Calculated properties

formula; space group; system; method; result; experiment
cobalt monoboride; Cmcm, #63; -; DFT-r2SCAN; "density 7.59 g cm⁻³; E_coh per atom 5.73 eV atom⁻¹; density of states at the Fermi level 0.313 per eV per atom"; CoB (orthorhombic, Pnma): density = 7.25 g/cm³
CeNi4Hg; F-43m, #216; -; DFT-PBE; "density 10.70 g cm⁻³; E_hull (compound itself excluded from the hull) -20 meV atom⁻¹; E_coh per atom 4.27 eV atom⁻¹; density of states at the Fermi level 0.43 per eV per atom"; -
TlNbSe3; Cmc21; -; DFT-r2SCAN; magnetic moment per atom 0.0 Bohr magnetons per atom; -
CsK3Te; Pm-3m, #221; -; DFT-HSE06; computed band gap 0.0 eV; -
Ti2Nb3; I4/mmm, #139; -; DFT-PBE; magnetic moment per atom 0.0 Bohr magnetons per atom; -
SrEuNI; C2/m, #12; -; DFT-r2SCAN; atomic volume 26 Å³/atom; -
VRe2; I4/mmm, #139; -; DFT-r2SCAN; magnetic moment per atom 0.0 Bohr magnetons per atom; -
potassium magnesium hydride; Pm-3m, #221; start: HSE06; derived from G0W0 from HSE06; ΔEg (G₀W₀ − HSE06) 1.85 eV; -
RbNi2N; Fd-3m; -; DFT-r2SCAN; "density 4.94 g cm⁻³; E_hull (compound itself excluded from the hull) 121 meV atom⁻¹; E_coh per atom 3.66 eV atom⁻¹; density of states at the Fermi level 0.27 per eV per atom"; -
L12 ScPt3; Pm-3m; compare: mixture; LDA against the same mixture; E(compound) − E(competing-phase mixture) in DFT-LDA -142 meV atom⁻¹; -
Re3S2I2Br3; I4, #79; -; DFT-PBE; "density 5.06 g cm⁻³; E_hull (compound itself excluded from the hull) 6 meV atom⁻¹; E_coh per atom 4.09 eV atom⁻¹"; -
HfCo4Sn; F-43m, #216; -; DFT-r2SCAN; atomic volume 14 Å³/atom; -
MoTeSe; P-6m2, #187; gap: HSE06, wavelength: 589, thickness: 500; r2SCAN+rVV10 with independent particles and HSE06's gap, where absorption reaches 1 per μm; photon energy at α = 1 × 10⁴ cm⁻¹ 1.49 eV; -
K2Hg3O4; C2/m, #12; -; DFT-r2SCAN; computed band gap 2.2 eV; -
CsBiS2; R-3m, #166; -; DFT-HSE06; computed band gap 2.0 eV; CsBiS2 (γ): band gap = 1.1 eV
LiRaSeF; R-3m, #166; -; r2SCAN+rVV10; formation energy from the elements -2.6 eV atom⁻¹; -
NbMo4Si3; C2/m; -; DFT-PBE; "density 7.90 g cm⁻³; E_hull (compound itself excluded from the hull) -6 meV atom⁻¹; E_coh per atom 6.20 eV atom⁻¹; density of states at the Fermi level 0.51 per eV per atom"; -
K2Li3I5; Immm; -; r2SCAN+rVV10; formation energy from the elements -1.4 eV atom⁻¹; -
Cs3Pb2F9; R3m, #160; -; G0W0 from HSE06; "minimum direct G0W0 band gap (HSE06 starting point) 4.95 eV; Eg^dir − Eg (HSE06+G0W0) 0.03 eV"; -
Li3AlP2; I-42d, #122; -; DFT-HSE06; computed band gap 2.1 eV; Li3AlP2 (orthorhombic, Cmce): band gap = 2.75 eV (approximate value)
Li3ScP2; P-3m1; -; DFT-r2SCAN; formation energy from the elements -1.1 eV atom⁻¹; -
Fe3Rh; P4/mmm, #123; transition: Curie; PBE force theorem, Monte Carlo; magnetic ordering temperature TC (force theorem) 1386 K; -
CsFe4Sb12; Im-3; -; DFT-r2SCAN; atomic volume 24 Å³/atom; -
Li3Y2AsP2; R-3m; -; DFT-HSE06; computed Eg (direct) 1.22 eV; -